Simulation summary

1. Ti3TaGa2N2 [P3m1]: HSE03 density of states within about 0.4 eV of the Fermi energy 0.367 states/eV per atom
2. Au4InBiSb2 [I4/mmm], neutral Sb vacancy, 32-atom cell: HSEsol density of states within about 0.4 eV of the Fermi energy 0.399 states/eV per atom
3. Ca₂Ni₁₂P₇ [P-6, #174], Ca-site Mg (15-fold site), 1 in every 4 substituted: rVV10 density of states within about 0.4 eV of the Fermi energy 0.547 states/eV per atom
4. YAgCuIn [F-43m, #216]: PBEsol density of states within about 0.4 eV of the Fermi energy 0.368 states/eV per atom
5. ZrAsS [C2/m, #12], neutral S vacancy, calculated in a cell of 30 atoms: rMS-RPBEl density of states within about 0.4 eV of the Fermi energy 0.219 states/eV per atom
6. MgYAg₂ [P4/mmm, #123]: HSE12s density of states within about 0.4 eV of the Fermi energy 0.487 states/eV per atom
7. Ti₃AgS₆ [P-31c, #163], neutral Ag-on-Ti antisite (site 1 of 2), calculated in a cell of 40 atoms: HISS density of states within about 0.4 eV of the Fermi energy 0.352 states/eV per atom
8. CaPd₃Au [Imma, #74]: PBEsol density of states within about 0.4 eV of the Fermi energy 0.572 states/eV per atom
9. MgZr₄InC₂ [P-6m2, #187], In-site Sn, 1 in every 4 substituted: HISS density of states within about 0.4 eV of the Fermi energy 0.357 states/eV per atom
10. Ti3In [Fm-3m]: r2SCAN+D3(BJ) density of states within about 0.4 eV of the Fermi energy 0.871 states/eV per atom, degree of spin polarisation around E_F -22.03 %, max. atomic spin moment m_s 1.601 Bohr magnetons
11. Sc6N5 [C2/m], neutral N vacancy (site 3 of 3), 33-atom cell: r2SCAN density of states within about 0.4 eV of the Fermi energy 0.271 states/eV per atom
12. VMnAl₂ [P4/mmm, #123]: PBEsol density of states within about 0.4 eV of the Fermi energy 0.714 states/eV per atom, degree of spin polarisation around E_F -5.54 %, max. atomic spin moment m_s 2.347 Bohr magnetons
13. Ga4N2PSb [Pmm2], neutral Ga-on-Sb antisite, 32-atom cell: HSE06 density of states within about 0.4 eV of the Fermi energy 0.101 states/eV per atom
14. Hf5CuPb3 [P63/mcm]: HSE06 density of states within about 0.4 eV of the Fermi energy 0.596 states/eV per atom
15. Ta₃C₂N [Ama2, #40]: r2SCAN density of states within about 0.4 eV of the Fermi energy 0.402 states/eV per atom, TaN–TaC mixing energy (P-62m endmembers as reference) -41.12 meV per atom
16. Mo₅Ge₃C [P6₃/mcm, #193], C-site B, 1 in every 4 substituted: r2SCAN density of states within about 0.4 eV of the Fermi energy 0.705 states/eV per atom